DFT results

## CH3 adsorbed on α-cristobalite SiO2(101) with 2.4 OSiMe3 and 2.4 OH per nm², coverage 0.61 per nm², intact
ωB97M-V//r2SCAN+rVV10 results
remark: not checked against measurements; distant slab atoms move, so it may depend on the cell's size; one of several forms of this termination; at best metastable, as a reacted form is lower in r2SCAN+rVV10
E<sub>slab</sub>+ads − E<sub>slab</sub> − E<sub>ads</sub>,free: -0.27 eV